DFT results

| formula | system | theory | shortest adsorbate–surface Hf–Co distance [angstrom] |
|---|---|---|---|
| Hf(NEtMe)4 adsorbed on bare Co(0001) | coverage 0.68 per nm², intact | vdW-DF2 | 3.37 |